First-principles data

formula	space group	system	method	remark	result
CoNi₄Cu	Cm, #8	-	PBE	-	energy of formation 0.04 eV per atom
rhombohedral molybdenum disulfide	-	atomically thin sheet, number of layers: 1	PBE+D3(BJ)	-	cleavage energy 0.53 J/m²
PdNi5	C2/m	-	PET-OMat-S (machine-learned potential)	-	shear modulus (Hill average) 83.44 GPa; Young's modulus (Hill average) 219.0 GPa
In₂BAs₃	P3m1, #156	tin at the boron position (SnB), biaxially strained by +3% in the ordered crystal's own (0001) plane, 1 out of 4	PBE	doubtful: the cells may differ in a second way, such as a distortion that only some of them made, so their differences needn't come from the stated change	density of states within about 0.4 eV of the Fermi level 0.126 states/eV per atom
ZrNiGe₂(100) surface	Pmn2₁, #31	7.8 Å thick film	r2SCAN	doubtful: it includes the strain energy of another functional's geometry	surface energy 1.26 J/m²
InGaSSe	-	Cd substituting for In in a sheet, 1 in 9	PBE	-	substitution energy 1.02 eV
YSc₂In₃N₆	P3m1, #156	neutral vacant scandium site (VSc) (site 1 of 2), calculated in a cell of 36 atoms	PBE	doubtful: the moment doesn't fit the electron count, so bands are partly filled on this k-mesh	theoretical widest gap near the Fermi level 1.563 eV; theoretical gap between filled and empty levels 0.000 eV
GeSi₅N₈	I-4, #82	carbon at the nitrogen position (CN) (next to 1 Ge and 2 Si), site fraction 1/16	PBE	-	net spin moment of the cell 1 μB; largest spin moment on one atom 0.356 μB
ZrTiCoSi₂	I-4m2, #119	tantalum at the titanium position (TaTi), 11.1% Ta doping	r2SCAN+rVV10	-	density of states within about 0.4 eV of the Fermi level 0.574 states/eV per atom; spin polarisation near the Fermi level 32.67 %; net spin moment of the cell 15.37 μB; largest spin moment on one atom 1.296 μB
Cd₅ZnSSe₅	Pm, #6	neutral zinc on the cadmium site (ZnCd) (site 5 of 5), 24-site supercell, all Δμ = 0 relative to the elemental phases	PBEsol	-	defect formation energy -0.16 eV
copper indium oxide(11-20) surface	P3m1, #156	3.4 Å thick film	PBEsol	-	mean distance to the nearest neighbour 1.942 Å; distance between the film's outermost nuclei 2.210 Å; shortest distance between two atoms 1.862 Å
Ag₂CuAl₂(001) surface	C2/m, #12	9.3 Å thick film	PBE	doubtful	density of states within about 0.2 eV of the Fermi level 0.311 states/eV per atom
CuRh₂Se₄	I4₁/amd, #141	neutral selenium self-interstitial (Seᵢ), 28-site supercell, all Δμ = 0 relative to the elemental phases	PBEsol	-	defect formation energy 2.09 eV
Bi₂BrI₂Cl₃	-	atomically thin sheet	HSE06@PBE	-	theoretical band gap 3.66 eV
diamond-cubic Ge	Fd-3m	(111) surface, 13.1 Å film, hydrogen-capped	r2SCAN	-	theoretical band gap 0.68 eV
Hf₄TiS₂Se₈	P3m1, #156	neutral sulfur on the hafnium site (SHf) (site 1 of 4), calculated in a cell of 45 atoms	r2SCAN+D3(BJ)-ATM	doubtful	density of states within about 0.4 eV of the Fermi level 0.069 states/eV per atom
CaGa₂GeTe	P6₃mc, #186	-	PBE	doubtful	density of states within about 0.2 eV of the Fermi level 0.047 states/eV per atom
MgCdHgTe3	Imm2	-	r2SCAN	-	volume 34.8 Å³ per atom
TaMo₃N₄	P-6m2, #187	neutral vacant molybdenum site (VMo) (site 2 of 2), calculated in a cell of 32 atoms	PBEsol	-	mean outward shift of the defect site's first shell of neighbours 0.021 Å; largest shift of a host atom 0.096 Å
AlGaN2	P3m1	neutral H interstitial, 36-atom cell, from the pure elements	r2SCAN	doubtful: it includes the strain energy of another functional's geometry	defect formation energy 3.64 eV
GeSb₂Se₂Te₂	R3m, #160	-	rev-vdW-DF2	-	lattice constant a 4.145 Å; lattice constant c 40.23 Å; density 6.068 g/cm³; mean distance to the nearest neighbour 2.879 Å; mean spacing of the layers 13.41 Å
TiWGe₂Si₂(110) surface	F222, #22	4.1 Å thick film	PBE	doubtful: it includes the strain energy of another functional's geometry	surface energy 1.65 J/m²
WMoN₂	Pmm2, #25	niobium at the tungsten position (NbW), site fraction 1/8	PBEsol	-	density of states within about 0.4 eV of the Fermi level 0.521 states/eV per atom
MgAl₂(100) surface	Cmcm, #63	4.2 Å thick film	PBE	doubtful	density of states within about 0.2 eV of the Fermi level 0.413 states/eV per atom